* MgZn3O4 (I4/mmm), (100) surface, 4.3 Å film: DFT-HSE06 VBM depth below vacuum 5.72 eV
* tetragonal palladium chromium oxide (PdCrO4) (I4_1md, no. 109), (110) surface plane, 8.9 Å slab: DFT-PBEsol surface formation energy 0.56 J/m^2
* MgNbCo2 intermetallic, (110)-oriented film, ca. 11 Å thick: DFT-HSE06 theoretical electronic band gap 0.00 eV
* monoclinic ordered GaAs0.25Sb0.75 (Cm, no. 8): HSEsol theoretical largest spacing between adjacent energy levels near the Fermi level 0.776 eV, theoretical gap between the highest occupied and lowest unoccupied levels 0.776 eV [experiment: GaAs0.25Sb0.75 (alloy, F-43m): band gap = 0.68 eV (polycrystal, 300 K, optical)]
* orthorhombic ordered VTa0.5Nb0.5O4 (Immm, no. 71): DFT-r2SCAN (remark: doubtful: the run may have ended in a false, metastable or unconverged electronic or spin state) density of states within about 0.4 eV of the Fermi energy 0.360 states/eV per atom, spin polarisation in the vicinity of the Fermi level 95.23 %
* tetragonal Hf5Pd3 intermetallic (P4/mmm, no. 123), (110) surface plane, 6.9 Å slab: DFT-r2SCAN vacuum work function 3.82 eV
* trigonal ordered PbSn2Se2.5Te0.5 (P3m1, no. 156), Au on the Sn site (site 2 of 4), 1 in every 12 substituted: DFT-PBEsol ΔE_sub 1.50 eV
* hexagonal LaNiGa intermetallic (P6_3/mmc, no. 194), (11-20) surface plane, 8.5 Å slab: DFT-HSE06 density of states within about 0.2 eV of the Fermi energy 0.601 states/eV per atom
* Co2Ni7 intermetallic, (11-20)-oriented film, film thickness ~8 Å, {211}-oriented with respect to the parent cubic axes, Cu in place of the outermost Ni: optB88-vdW vacuum work function 4.80 eV
* trigonal K3H2Cl (P-3m1, no. 164): HISS average volume per atom 25.7 Å^3/atom
* monoclinic Pd3AuSn intermetallic (C2/c, no. 15), (001) surface plane, 9.2 Å slab: DFT-r2SCAN surface formation energy 1.10 J/m^2
* trigonal Mg3Zn3Se4Te2 (P3m1, no. 156), Bi on the Te site (site 1 of 2), 1 in every 6 substituted: DFT-r2SCAN cell length a 4.208 angstrom, c 20.86 angstrom, average bond length at the dopant site (4 nearest neighbors) 2.706 angstrom, volume change per atom 0.377 %
* triclinic ordered Cd0.5Mg0.25Zn0.25O (P1, no. 1): DFT-PBEsol ΔHf -1.51 eV per atom
* 2H-MoS2 (P63/mmc), Pt substituting for Mo, 1 in 8: DFT (LDA) ΔE_sub 4.81 eV
* In5Sn (R32), (10-10) surface, 8.2 Å film: DFT-r2SCAN (remark: doubtful: it includes the strain energy of another functional's geometry) surface formation energy 0.33 J/m^2
* LaNiO6I (P312): r²SCAN+rVV10 theoretical electronic band gap 2.58 eV
* rhombohedral PtPd2Te3Se3 (R3, no. 146): rVV10 (remark: without LO-TO splitting) maximum zone-center phonon frequency (no LO-TO splitting) 183 cm⁻¹
* monoclinic iron niobium oxide (Fe2Nb2O7) (C2/m, no. 12), (010) surface plane, 12.1 Å slab: DFT-PBEsol VBM depth below vacuum 5.03 eV
* Ti2PtPdGe2 (Pm), neutral Ge vacancy (site 7 of 8), 48-atom cell: HSEsol theoretical largest spacing between adjacent energy levels near the Fermi level 0.221 eV, theoretical gap between the highest occupied and lowest unoccupied levels 0.000 eV
* tetragonal SrIr2In2 intermetallic (I4/mmm, no. 139): SevenNet-l3i5 (machine-learned potential) B0 87 GPa
* InAl5 (P4/mmm), (110) surface, 8.3 Å film: HSE03 (remark: doubtful) density of states within about 0.2 eV of the Fermi energy 0.367 states/eV per atom
* A15 V3Ir, Sb on the Ir site, 1 in every 8 substituted: HSE12s density of states within about 0.4 eV of the Fermi energy 0.553 states/eV per atom
* trigonal Zn6S5Se (P31m, no. 157): sX-LDA theoretical largest spacing between adjacent energy levels near the Fermi level 2.963 eV, theoretical gap between the highest occupied and lowest unoccupied levels 2.963 eV
* monoclinic lanthanum cobalt nitride (La6Co2N) (C2/m, no. 12): WC density of states within about 0.2 eV of the Fermi energy 1.038 states/eV per atom